DFT results

Ti5Fe4Rh [P4/mmm] | r²SCAN (remark: doubtful) | aggregate shear-wave velocity V_S: 3.187 km s⁻¹ | θ_D from elastic constants: 434.3 K
CdHg2Zn2Te5 [I-4m2], (100) surface, 4.5 Å film | HSE06 | conduction band minimum below the vacuum level: 3.30 eV